Computed values

Task: estimate the PBEsol result for randomly placed Si vacancies in cubic RhSi (P2₁3) (6.2 per 100 lattice sites, or 12% of the Si sites).
Answer: Fermi-level DOS per atom 0.51 states/(eV atom)